Simulation summary

* amorphous Ga0.9B0.1O1.5 on 4H-SiC: r²SCAN with hybrid band edges (remark: a learned potential made the glass) valence-band offset ΔEv (barrier for holes) 2.769 eV
* crystalline NiRe on top of amorphous ZrO2, with 7 O/nm² at the interface: r²SCAN with HSE06 band edges (remark: a learned potential made the glass; doubtful) hole barrier height 2.92 eV
* La3Y on top of amorphous HfO2: r²SCAN with HSE06 band edges (remark: a learned potential made the glass; doubtful) hole barrier height 4.523 eV
* epitaxial Lu2O3 on a Si(111) substrate: r²SCAN with HSE06 band edges (remark: this method failed its lab check) valence-band offset ΔEv (barrier for holes) 1.72 eV, IPE threshold 3.25 eV
* largely disordered Tl on top of amorphous HfSiO4, with 7 O/nm² at the interface: r²SCAN with HSE06 band edges (remark: a learned potential made the glass; doubtful) hole barrier height 3.873 eV
* crystalline CuTa on amorphous HfO2 with 4.5 O/nm² between them: r²SCAN with HSE06 band edges (remark: a learned potential made the glass; doubtful) hole barrier height 3.906 eV
* Ta3Ru on top of amorphous ZrO2: r²SCAN with HSE06 band edges (remark: a learned potential made the glass; doubtful) hole barrier height 3.904 eV
* crystalline Ta3MoN4 on top of amorphous ZrO2, with 2 O/nm² at the interface: r²SCAN with HSE06 band edges (remark: a learned potential made the glass; doubtful) hole barrier height 2.874 eV
* amorphous Ta0.7Hf0.3O2.35 on a 4H-SiC substrate: r²SCAN with hybrid band edges (remark: a learned potential made the glass) valence-band offset ΔEv (barrier for holes) 2.095 eV
* crystalline MoWN2 on top of amorphous ZrO2, with 4.5 O/nm² at the interface: r²SCAN with HSE06 band edges (remark: a learned potential made the glass; doubtful) hole barrier height 3.351 eV
* Pd3Ni on top of amorphous HfO2: r²SCAN with HSE06 band edges (remark: a learned potential made the glass; doubtful) hole barrier height 3.088 eV
* Sr3Sb on amorphous HfO2: r²SCAN with HSE06 band edges (remark: a learned potential made the glass; doubtful) hole barrier height 4.707 eV
* largely disordered Hf3Be on top of amorphous HfO2, with 7 O/nm² at the interface: r²SCAN with HSE06 band edges (remark: a learned potential made the glass; doubtful) hole barrier height 4.578 eV
* monolayer BiOBr on Nb(100): r²SCAN+rVV10 with HSE06 band edges (remark: the sheet didn't stay whole; this method failed a lab check: a barrier's change between two contacts, against spectra) hole barrier height 3.874 eV
* crystalline HfNbN2 on amorphous ZrO2 with 4.5 O/nm² between them: r²SCAN with HSE06 band edges (remark: a learned potential made the glass; doubtful) hole barrier height 3.367 eV
* crystalline Ir on top of amorphous HfSiO4, with 7 O/nm² at the interface: r²SCAN with HSE06 band edges (remark: a learned potential made the glass; doubtful) hole barrier height 2.16 eV
* crystalline MoZrC2 on top of amorphous Al2O3: r²SCAN with HSE06 band edges (remark: a learned potential made the glass; doubtful) hole barrier height 4.414 eV
* crystalline W3Os on top of amorphous HfO2, with 4.5 O/nm² at the interface: r²SCAN with HSE06 band edges (remark: a learned potential made the glass; doubtful) hole barrier height 3.332 eV
* amorphous Sr0.9Si0.1O1.1 on a GaN substrate: r²SCAN with hybrid band edges (remark: a learned potential made the glass) valence-band offset ΔEv (barrier for holes) 0.027 eV
* BaW on top of amorphous Al2O3: r²SCAN with HSE06 band edges (remark: a learned potential made the glass; doubtful) hole barrier height 5.042 eV
* crystalline Ir3V on top of amorphous Al2O3, with 7 O/nm² at the interface: r²SCAN with HSE06 band edges (remark: a learned potential made the glass; doubtful) hole barrier height 2.562 eV
* CuIr on top of amorphous ZrO2: r²SCAN with HSE06 band edges (remark: a learned potential made the glass; doubtful) hole barrier height 3.612 eV
* crystalline MoZr on top of amorphous HfO2, with 7 O/nm² at the interface: r²SCAN with HSE06 band edges (remark: a learned potential made the glass; doubtful) hole barrier height 4.488 eV
* crystalline MoN on top of amorphous HfO2, with 4.5 O/nm² at the interface: r²SCAN with HSE06 band edges (remark: a learned potential made the glass; doubtful) hole barrier height 3.072 eV
* amorphous Nb0.6Sc0.4O2.1 on a GaN substrate: r²SCAN with hybrid band edges (remark: a learned potential made the glass) valence-band offset ΔEv (barrier for holes) 1.044 eV
* amorphous Si0.8Ta0.2O2.1 on GaN: r²SCAN with hybrid band edges (remark: a learned potential made the glass) valence-band offset ΔEv (barrier for holes) 2.208 eV
* Ir3Ta on top of amorphous Al2O3: r²SCAN with HSE06 band edges (remark: a learned potential made the glass; doubtful) hole barrier height 3.611 eV
* largely disordered CaIr on top of amorphous HfO2: r²SCAN with HSE06 band edges (remark: a learned potential made the glass; doubtful) hole barrier height 4.526 eV
* largely disordered Y3Ta on amorphous HfO2 with 4.5 O/nm² between them: r²SCAN with HSE06 band edges (remark: a learned potential made the glass; doubtful) hole barrier height 4.557 eV
* Ag3Sr on top of amorphous ZrO2: r²SCAN with HSE06 band edges (remark: a learned potential made the glass; doubtful) hole barrier height 4.371 eV
* crystalline W3TiC4 on top of amorphous HfSiO4, with 7 O/nm² at the interface: r²SCAN with HSE06 band edges (remark: a learned potential made the glass; doubtful) hole barrier height 3.928 eV
* monolayer BiOI contacted by VS2: r²SCAN+rVV10 with HSE06 band edges (remark: this method failed a lab check: a barrier's change between two contacts, against spectra) hole barrier height 1.259 eV